Simulation summary

Formula & Case & Method & Remark & Initial-state chemical shift of the Zn 1s binding energy from its mean in the defect-free film [eV] & Initial-state Zn 1s core-level binding energy shift relative to the same atom in the defect-free structure [eV] \\
\hline
amorphous ternary oxide containing indium and zinc in a mole ratio of 1 to 3 & Zn atom (bonded to 5 O; 3.58 Å from the defect) at an O vacancy holding one H (charge -1; as H on metal; the missing O was bonded to 1 In and 3 Zn; nearest metals In at 1.5 Å, Zn at 1.8 Å, Zn at 1.9 Å, Zn at 2.2 Å and In at 3.3 Å) & DFT-r2SCAN & not checked against measurements; a learned potential made the glass; it may ionize in a larger cell; metals trap two of the electrons, and in HSE06 such forms are almost never as stable as charge +1; without the cell's charged background, about 0.2 eV higher per unit of positive charge; with the core hole its sign may differ & 0.11 & -0.22 \\
amorphous ternary oxide containing indium and zinc in a mole ratio of 1 to 1 & Zn atom (bonded to 4 O; 3.29 Å from the defect) at interstitial H (charge +1; as a hydroxyl; nearest metals Zn at 2.5 Å, Zn at 2.5 Å, Zn at 2.5 Å, In at 2.7 Å and In at 2.8 Å) & DFT-r2SCAN & not checked against measurements; a learned potential made the glass; includes a lasting rearrangement of the glass; without the cell's charged background, about 0.2 eV higher per unit of positive charge; with the core hole its sign may differ & 0.22 & 0.12 \\
amorphous Ga-Zn oxide (Ga:Zn = 1:1) & Zn atom (bonded to 4 O; 2.81 Å from the defect) at interstitial H (charge +1; as a hydroxyl; nearest metals Ga at 2.4 Å, Ga at 2.5 Å, Zn at 2.8 Å, Zn at 2.8 Å and Ga at 3.0 Å) & DFT-r2SCAN & not checked against measurements; a learned potential made the glass; without the cell's charged background, about 0.2 eV higher per unit of positive charge; with the core hole its sign may differ & 0.12 & 0.32 \\
amorphous Ga-Zn oxide (Ga:Zn = 1:2) & Zn atom (bonded to 4 O; 3.78 Å from the defect) at an O vacancy (charge 0; the missing O was bonded to 4 Zn; nearest metals Zn at 1.7 Å, Zn at 1.8 Å, Zn at 2.0 Å, Zn at 3.1 Å and Zn at 3.3 Å) & DFT-r2SCAN & not checked against measurements; a learned potential made the glass; with the core hole its sign may differ & -0.17 & 0.03 \\
In-Ga-Zn oxide (amorphous, 2:1:3 metal atomic ratio) & Zn atom (bonded to 4 O; 3.94 Å from the defect) at an O vacancy (charge 0; the missing O was bonded to 1 In, 1 Ga and 2 Zn; nearest metals Zn at 1.6 Å, Zn at 1.6 Å, In at 2.0 Å, Ga at 2.3 Å and Zn at 3.3 Å) & DFT-r2SCAN & not checked against measurements; a learned potential made the glass; with the core hole its sign may differ & -0.13 & 0.10 \\
amorphous In-Ga-Zn oxide (In:Ga:Zn = 3:1:1) & Zn atom (bonded to 4 O; 2.77 Å from the defect) at an O vacancy with one H 4.0 Å away (charge -1; as H on metal; the missing O was bonded to 2 In and 2 Zn; the metals nearest to the vacant site are Ga at 1.6 Å, In at 1.6 Å, Zn at 2.1 Å, Ga at 3.2 Å and Zn at 3.4 Å) & DFT-r2SCAN & not checked against measurements; a learned potential made the glass; it may ionize in a larger cell; metals trap two of the electrons, and in HSE06 such forms are almost never as stable as charge +1; without the cell's charged background, about 0.2 eV higher per unit of positive charge; with the core hole its sign may differ & -0.30 & -0.22 \\
In-Ga-Zn oxide (amorphous, 1:3:6 metal atomic ratio) & Zn atom (bonded to 3 O and 1 H; to 5 O without the defect; 1.70 Å from the defect) at interstitial H (charge -1; as H on metal; nearest metals Zn at 1.7 Å, Zn at 1.7 Å, Ga at 2.9 Å, Zn at 3.1 Å and Ga at 3.4 Å) & DFT-r2SCAN & not checked against measurements; a learned potential made the glass; usually not the lowest form at this charge; without the cell's charged background, about 0.2 eV higher per unit of positive charge; with the core hole its sign may differ & 0.38 & 0.27 \\
In-Ga-Zn oxide (amorphous, 5:1:3 metal atomic ratio) & Zn atom (bonded to 5 O; 2.96 Å from the defect) at interstitial H (charge +1; as a hydroxyl; nearest metals Ga at 2.3 Å, In at 2.5 Å, Ga at 2.8 Å, In at 2.9 Å and Zn at 3.0 Å) & DFT-r2SCAN & not checked against measurements; a learned potential made the glass; includes a lasting rearrangement of the glass; without the cell's charged background, about 0.2 eV higher per unit of positive charge; with the core hole its sign may differ & 0.13 & 0.10 \\